[DFT-PBEsol] chalcopyrite AgAlSe2 (I-42d), (110) surface, 10.4 Å film: ionisation energy = 5.81 eV
[DFT-PBE] O2Zr, (010)-oriented film, ~8 Å thick, outermost Zr replaced by Hf: ionisation energy = 3.87 eV
[r2SCAN+D3(BJ)] orthorhombic As, freestanding sheet, 1 monolayer: ionisation energy = 4.90 eV
[PW91] CuPt-ordered InGaAs2 (R3m), (11-20) surface, 8.3 Å film: ionisation energy = 4.98 eV
[DFT-PBEsol] Pt3SSe3Te2, freestanding sheet (remark: doubtful): ionisation energy = 5.21 eV
[vdW-DF-C09] ordered Mg0.25Zn0.75O (P3m1), (11-20) surface, 8.1 Å thick layer: ionisation energy = 5.92 eV
[PBEsol+D3(BJ)] ordered InP0.5Sb0.5 (R3m), (11-20) surface, 4.4 Å thick layer: ionisation energy = 5.01 eV
[HSE06@PBE] MgTe, (10-10)-oriented film, thickness ≈ 12 Å: ionisation energy = 6.31 eV
[DFT-PBE] AlGa5P6 (Cm), (010) surface, 11.7 Å thick layer: ionisation energy = 5.41 eV
[LAK] AlSb, (110) surface, 10.9 Å thick layer: ionisation energy = 5.05 eV [expt.: ionisation energy = 5.22 eV (single crystal, (110) face, 2e+17 carriers per cm³, 300 K, p-type, photoemission threshold)]
[DFT-r2SCAN] O5TaV (P21/m), (010) surface, 7.4 Å thick layer: ionisation energy = 6.93 eV
[DFT (LDA)] 2H-S2Sn (P-3m1), freestanding sheet, 4 ML: ionisation energy = 6.61 eV [expt.: S2Sn (P-3m1): ionisation energy = 6.54 eV]